First-principles data

| Compound | Symmetry | Case | Theory | Remark | Result |
|---|---|---|---|---|---|
| the gas-phase reaction Hf(OH)(OMe)3 → Hf(OMe)3 + OH | - | - | PBE0-D3(BJ) | not checked against measurements | bond dissociation enthalpy at 298 K 518.7 kJ/mol; entropy of reaction at 298 K and 1 bar 157 J/(mol K) |
| w-AlN:In with In at 25% of cation sites, filling adjacent (0001) cation layers successively | - | free of stress, Al36In12N48 per cell, coherent 180° polarization switching through the hexagonal layered form | PBEsol | not checked against measurements | barrier height for polarization switching 347.1 meV per formula unit; energy of the switched state relative to the initial state, with the dopant sites unchanged 0.3 meV per formula unit; half of the polarisation reversal 2P_s along the c-axis 131.7 μC/cm² |
| cubic BP | - | Cr_B defect, charge state +1, 2 unpaired electrons, free-carrier scattering neglected | PBEsol (partly with r2SCAN force constants) + T-matrix and Boltzmann transport | the same calculation in r2SCAN missed its lab check on dopants that give free carriers; leaves out scattering by the defect's spin or reorientation; from a small supercell, whose images affect the defect strongly | lattice thermal conductivity κL (300 K, 1e17 defects/cm³) 489 W m⁻¹ K⁻¹; κph (T = 300 K, n_def = 1 × 10¹⁸ cm⁻³) 452 W m⁻¹ K⁻¹; lattice thermal conductivity (LTC) with 1 × 10^19 defects/cm^3 at T = 300 K 323 W m⁻¹ K⁻¹; lattice thermal conductivity at 300 K for a defect concentration of 1 × 10²⁰ cm⁻³ 147 W m⁻¹ K⁻¹; κph (T = 300 K, n_def = 1 × 10²¹ cm⁻³) 49.7 W m⁻¹ K⁻¹ |
| h-BN (monolayer, free-standing), defect: Si_N | - | - | HSE06 | the conduction band edge is a weakly bound state; such values missed their lab check | (0/+) CTL below the CBM 5.45 eV; (-/0) CTL below the CBM 2.41 eV |
| La3Pt2 | R-3, #148 | relaxed using the r2SCAN functional | r2SCAN with spin–orbit coupling + Boltzmann transport with a constant mean free path | not checked against measurements | [ρ(B) − ρ(0)]/ρ(0) (orbital, B ⊥ J, mean of three axes, Bλ = 100 T nm) 5.6 %; [ρ(B) − ρ(0)]/ρ(0) (orbital, B ⊥ J, mean of three axes, Bλ = 1000 T nm) 120 %; longitudinal orbital MR ratio [ρ(B) − ρ(0)]/ρ(0) at Bℓ = 100 T nm, three-axis mean 3.0 %; longitudinal orbital MR ratio [ρ(B) − ρ(0)]/ρ(0) at Bℓ = 1000 T nm, three-axis mean 52 % |
| bixbyite In2O3 | Ia-3 | Sr on In's site, S6-symmetric In site, charge -1 | r2SCAN + T-matrix | not checked against measurements; the defect's scattering is probably a little low; a weak resonance can come from the cell's size | resonant frequency of phonon–defect scattering 1.9 THz |
| CH3C(CH3)C(CH3)CH3 adsorbed on Ru/Si-terminated CsCl-type RuSi(110) | - | - | rev-vdW-DF2 | - | shortest C-Ru distance (adsorbate C, surface Ru) 2.44 angstrom; longest intra-adsorbate C-C bond length 1.52 angstrom |
| Ir(CH2CHCH2)3* dissociation to Ir(CH2CHCH2)2(CH2CHCH)* and H* on the Al/Ir-terminated IrAl(110) surface at a preadsorbed CH2CHCH2 coverage of 2.8 nm⁻² | - | A = 1.79 nm² | harmonic transition-state theory on RPBE//rev-vdW-DF2 | may be too fast, as any rise to the separated fragments isn't counted; the reactant is unbound in this method, so this means little | 200 °C forward rate constant, log10(k/s⁻¹) -0.1; 300 °C forward rate constant, log10(k/s⁻¹) 2.0; 400 °C forward rate constant, log10(k/s⁻¹) 3.5 |
| N in place of O at the 180° domain wall on (100) in polar orthorhombic (Pca21) Hf0.5Zr0.5O2 | - | with the tetragonal pattern kept and the polar layers in register, cations ordered in planes that alternate along c, charge -1, defect at (0.25, 0.25, 0.25) of the non-polar parent's cell, 4-fold O site, one defect per 51 Å² of wall, wall moving with oxygen staying in its cation tetrahedron | r2SCAN+rVV10 | not checked against measurements; the fixed cell favours places midway through a step; depends on the cell's width; uncorrected for its images' field, which can attract the wall | ΔE‡ of the domain-wall step through the defect, easier direction 0.329 eV; energy barrier for the domain wall to step through the defect in the harder direction 0.330 eV; overall energy barrier for the domain wall to pass the defect, easier direction 0.402 eV; ΔE_barrier for the DW to pass the defect, overall, harder direction 0.417 eV |
| bare wz-ZnO(10-10) | - | reaction ZnCl2(DME)* + 2 H* (on O) → Zn vacancy holding 2 H + ZnCl2(DME)(g) (DME = 1,2-dimethoxyethane) at a top Zn atom (originally bonded to 3 O), cell area 1.34 nm² | ωB97M-V//r2SCAN+rVV10 | not checked against measurements; a state may be metastable | energy cost of releasing the etch product from the surface into the gas phase 3.35 eV |
| low-cristobalite SiO2 (101) facet terminated by single silanols at 4.9/nm² | - | O atom (in Cl2HMoO2; bonded to Mo) of the adsorbed product of the step O-MoOCl3* + H2O → O-MoOCl2(OH)* + HCl (earlier: MoOCl4 binds at O-H and loses Cl as HCl), areal coverage of 0.61 per square nanometer | HSE06 ΔSCF on r2SCAN+rVV10 geometries | not checked against measurements; the product may have lower forms | O 1s XPS chemical shift referenced to the O atom bonded to Mo in the free MoOCl4 molecule -1.42 eV |
| cubic BAs | - | F_As defect, neutral, F relaxed off-center | HSE06 (partly with r2SCAN force constants) + T-matrix | not checked against measurements; from a small supercell, whose images affect the defect strongly | resonant frequency of phonon–defect scattering 3.2 THz |